According to GGA-PBE, a (010)-oriented surface of orthorhombic Ga₂AlP₃ in Imm2 (5.8 Å film) has a specific surface energy of 0.79 J m⁻².
At the r2SCAN meta-GGA level, a (110)-oriented surface of cubic indium monophosphide in F4̄3m (22.8 Å film) shows a specific surface energy of 0.72 J m⁻². In the lab, the (110) surface of InP (F-43m) shows a surface energy of 0.86 J/m² (single crystal, (110) face, indentation bend fracture).
According to r2SCAN meta-GGA, a (010)-oriented surface of orthorhombic ZrTiSi₂ in Pmc2₁ (15.4 Å film) has a specific surface energy of 2.41 J m⁻².
At the PET-OMAD-S (machine-learned potential) level, a (112̄0)-oriented surface of hexagonal HfWN₂ in P6̄m2 (5.8 Å film) shows a specific surface energy of 2.40 J m⁻².
At the EAM (force field) level, a (100)-oriented surface of tetragonal TaNiAl₂ in I4̄m2 (5.7 Å film) shows a specific surface energy of 1.29 J m⁻².
According to r2SCAN meta-GGA, the (100) surface of HfTiN in Cmmm (13.9 Å film) (remark: doubtful: it includes the strain energy of another functional's geometry) has a specific surface energy of 2.22 J m⁻².
At the GGA-PBEsol level, a (100)-oriented surface of orthorhombic HfTiSi₂ in Pmn2₁ (7.4 Å film) shows a specific surface energy of 2.13 J m⁻².
According to DFT-LDA, a (110)-oriented surface of cubic molybdenum (Mo) in Im3̄m (11.2 Å film) (remark: doubtful: it includes the strain energy of another functional's geometry) has a specific surface energy of 3.34 J m⁻². Measurements on Mo (bcc, Im-3m) find a mean surface energy of 2.2 J/m².
At the EAM (force field) level, a (001)-oriented surface of fcc elemental lead (7.4 Å film) shows a specific surface energy of 0.59 J m⁻². In the lab, Pb (Fm-3m) shows a mean surface energy of 0.56 J/m² (generally measured just below melting point).
At the PET-OMat-S (machine-learned potential) level, a (110)-oriented surface of tetragonal Sc₃Y₂N₅ in I4/mmm (7.1 Å film) shows a specific surface energy of 0.97 J m⁻².
According to GGA-PBEsol, a (001)-oriented surface of tetragonal LaNiBN in P4/nmm (7.5 Å film) has a specific surface energy of 1.01 J m⁻².
According to rigid-ion Morse (force field), a (112̄0)-oriented surface of 2H-copper scandium oxide in P6₃/mmc (8.1 Å film) has a specific surface energy of 1.19 J m⁻².